{"formula": "Pt5W", "sg": "P-62m, no. 189", "xc": "r2SCAN meta-GGA", "mean ε2 over 800–2500 nm (interband only, no Drude term)": 60}
{"formula": "Sc2HfN3", "sg": "P-3m1", "xc": "r2SCAN meta-GGA", "enthalpy of formation [eV/atom]": -2.15}
{"formula": "Zr8Pt3Ag", "sg": "P4/mmm", "xc": "r2SCAN meta-GGA", "ρλ product along the least favorable axis [×10⁻¹⁶ Ω m²]": 33.8}
{"formula": "C12H28N6NiO6", "sg": "P-1, no. 2", "xc": "r2SCAN+rVV10", "effective valence band density of states (300 K) [per cm³]": 1.6e+20, "energy separation to the next valence band of the same spin [eV]": 0.81, "ΔE to VB top of opposite spin [eV]": 1.39}
{"formula": "NaCa2BiCl8", "sg": "P2/m", "xc": "r2SCAN+rVV10", "mean atoms-in-molecules (AIM) charge on Na [e]": 0.89, "mean atoms-in-molecules (AIM) charge on Ca [e]": 1.61, "mean atoms-in-molecules (AIM) charge on Bi [e]": 1.80, "mean atoms-in-molecules (AIM) charge on Cl [e]": -0.74}
{"formula": "MgNi4Al3", "sg": "R-3m", "xc": "r2SCAN meta-GGA", "lightness in the CIE L*a*b* color space": 69, "CIELAB a*": 7, "CIELAB yellow-blue coordinate b*": -9, "chroma C*": 11}
{"formula": "C22H15ClN2", "sg": "P-1, no. 2", "xc": "r2SCAN+rVV10", "atomic volume [A^3/atom]": 10.0}
{"formula": "LiGeTe2", "sg": "P-1, no. 2", "xc": "r2SCAN+rVV10", "average volume of lithium atoms by Bader partitioning [Å³]": 4.3, "average volume of germanium atoms by Bader partitioning [Å³]": 19.5, "average volume of tellurium atoms by Bader partitioning [Å³]": 44.7}
{"formula": "In3Sc2La", "sg": "P4/mmm, no. 123", "xc": "r2SCAN meta-GGA", "real part ε_1 of the complex permittivity for 633 nm light": -2.1, "imaginary part of the dielectric function at 633 nm": 20}
{"formula": "BaIrZn2", "sg": "Cmcm", "xc": "r2SCAN meta-GGA", "density of states at the Fermi level with spin-orbit coupling [per eV per atom]": 0.68}
{"formula": "InSc2YN", "sg": "P4/mmm, no. 123", "xc": "r2SCAN meta-GGA", "atomic volume [A^3/atom]": 19.3}
{"formula": "InNi4Ca2As3", "sg": "P-4m2, no. 115", "xc": "r2SCAN meta-GGA", "mean atoms-in-molecules (AIM) charge on Ca [e]": 1.40, "mean atoms-in-molecules (AIM) charge on Ni [e]": -0.22, "mean atoms-in-molecules (AIM) charge on In [e]": 0.28, "mean atoms-in-molecules (AIM) charge on As [e]": -0.73}
{"formula": "La5Te5S", "sg": "C2/m", "xc": "r2SCAN+rVV10", "occupied Te 5p band center relative to the Fermi level [eV]": -3.30, "number of 3p electrons per sulfur atom in filled states": 4.6, "occupied S 3p band center relative to the Fermi level [eV]": -4.52}
{"formula": "Rh7Sn3", "sg": "C2/m", "xc": "r2SCAN meta-GGA", "real part ε_1 of the complex permittivity for 633 nm light": -6.0, "imaginary part of the dielectric function at 633 nm": 31}
{"formula": "PtBa3O5", "sg": "P4/mbm, no. 127", "xc": "r2SCAN meta-GGA", "crystal density [g/cc]": 7.08}
{"formula": "RhY6Br10", "sg": "P-1, no. 2", "xc": "r2SCAN+rVV10", "electron DOS mass m_de [m0]": 5.2, "effective density of states in the conduction band at 300 K [per cm³]": 3e+20, "spacing of the two lowest conduction bands in the spin channel of the CBM [eV]": 0.55, "separation between the spin-up and spin-down conduction band minima [eV]": 0.60, "valence-band hole effective mass [m0]": 1.3, "hole DOS effective mass [m0]": 1.6}
{"formula": "Ba3As4O", "sg": "P2_1/c, no. 14", "xc": "r2SCAN+rVV10", "average volume of barium atoms by Bader partitioning [Å³]": 27.5, "average volume of arsenic atoms by Bader partitioning [Å³]": 31.6, "average volume of oxygen atoms by Bader partitioning [Å³]": 17.3}
{"formula": "AgNb2O6", "sg": "P21/c", "xc": "r2SCAN meta-GGA", "electron DOS mass m_de [m0]": 8.2, "effective density of states in the conduction band at 300 K [per cm³]": 5.9e+20, "spacing of the two lowest conduction bands in the spin channel of the CBM [eV]": 0.00, "valence-band hole effective mass [m0]": 5.7, "hole DOS effective mass [m0]": 10, "effective valence band density of states (300 K) [per cm³]": 8.1e+20}
{"formula": "Ir4Ru4Co", "sg": "I4/mmm, no. 139", "xc": "r2SCAN meta-GGA", "imaginary dielectric function ε_2 (interband only) at 3 eV": 22, "imaginary dielectric function ε_2 (interband only) at 5 eV": 6.0}
{"formula": "Cu7Mn", "sg": "Fm-3m, no. 225", "xc": "r2SCAN meta-GGA", "shortest Cu–Cu distance [Å]": 2.56, "shortest Mn–Cu distance [Å]": 2.56}
{"formula": "Ta2Bi2PbO9", "sg": "Cmcm, no. 63", "xc": "HSE06 hybrid DFT", "calculated direct band gap [eV]": 3.74, "bandgap calculated with spin–orbit coupling (SOC) [eV]": 3.03, "calculated spin-orbit-corrected direct band-gap energy [eV]": 3.62}
{"formula": "PuHgTlCl6", "sg": "P-31c, no. 163", "xc": "r2SCAN+U", "enthalpy of formation [eV/atom]": -1.58}
{"formula": "IrBrF2", "sg": "C2/m, no. 12", "xc": "r2SCAN+rVV10 shifted to the HSE06 gap", "optical absorption edge at 1 μm⁻¹ (direct transitions only) [eV]": 2.99, "calculated offset of the absorption onset above the band gap [eV]": 0.28, "optical absorption edge at 10 μm⁻¹ (direct transitions only) [eV]": 3.66, "absorption coefficient at 589 nm from direct transitions [per μm]": 0.00, "ideal PCE at 0.5 μm absorber thickness (direct transitions only) [%]": 4.8}
{"formula": "Ba3CoO4", "sg": "C2/c", "xc": "r2SCAN+U shifted to the HSE06 gap", "n (λ = 589 nm, E at 29° to a)": 2.03, "refractive index n for 589 nm light polarised at 57° to the c axis": 2.04, "b-axis refractive index at 589 nm": 2.06}